Q: What does DFT-PBEsol give for Al5P3Sb2 (Imm2)?
A: The longitudinal speed of sound in a polycrystal is 6.036 km/s, the transverse speed of sound in a polycrystal is 3.368 km/s and the elastic Debye temperature is 389.5 K.

Task: estimate the DFT-PBEsol result for zinc-blende BePo (F-43m).
Answer: longitudinal speed of sound in a polycrystal 3.604 km/s, transverse speed of sound in a polycrystal 2.117 km/s and elastic Debye temperature 240.1 K

Task: estimate the DFT-PBEsol result for Nb6CoRh (Pm-3).
Answer: longitudinal speed of sound in a polycrystal 6.029 km/s, transverse speed of sound in a polycrystal 3.139 km/s and elastic Debye temperature 413.1 K

Task: estimate the DFT-PBEsol result for Co2Pd2Ni3 (Imm2).
Answer: longitudinal speed of sound in a polycrystal 5.843 km/s, transverse speed of sound in a polycrystal 3.096 km/s and elastic Debye temperature 453.4 K

Q: What does MACE-MPA-0 (machine-learned potential) give for Co8N (Fm-3m)?
A: The longitudinal speed of sound in a polycrystal is 6.045 km/s, the transverse speed of sound in a polycrystal is 3.376 km/s and the elastic Debye temperature is 513.6 K.

Task: estimate the DFT-PBEsol result for FeRhAl2 (P4/mmm).
Answer: longitudinal speed of sound in a polycrystal 7.093 km/s, transverse speed of sound in a polycrystal 4.067 km/s and elastic Debye temperature 583.1 K

Task: estimate the PET-OMAD-S (machine-learned potential) result for In5AlAsP3Sb2 (Pm).
Answer: longitudinal speed of sound in a polycrystal 4.178 km/s, transverse speed of sound in a polycrystal 2.213 km/s and elastic Debye temperature 243.0 K

Q: What does PET-OMat-S (machine-learned potential) give for AlInGa2P3Sb (Pm)?
A: The longitudinal speed of sound in a polycrystal is 5.068 km/s, the transverse speed of sound in a polycrystal is 2.874 km/s and the elastic Debye temperature is 328.5 K.

Task: estimate the PET-OMat-S (machine-learned potential) result for IrNiSi (F-43m).
Answer: longitudinal speed of sound in a polycrystal 5.272 km/s, transverse speed of sound in a polycrystal 2.588 km/s and elastic Debye temperature 361.0 K

Q: What does PET-OMat-S (machine-learned potential) give for In2Ga2Al2PN5 (C2)?
A: The longitudinal speed of sound in a polycrystal is 6.621 km/s, the transverse speed of sound in a polycrystal is 3.697 km/s and the elastic Debye temperature is 508.4 K.

Q: What does DFT-PBEsol give for Co2Ni3Al2 (C2/m)?
A: The longitudinal speed of sound in a polycrystal is 6.293 km/s, the transverse speed of sound in a polycrystal is 3.207 km/s and the elastic Debye temperature is 479.5 K.

Q: What does DFT-PBEsol give for ZnGaBi (F-43m)?
A: The longitudinal speed of sound in a polycrystal is 3.208 km/s, the transverse speed of sound in a polycrystal is 1.653 km/s and the elastic Debye temperature is 192.3 K.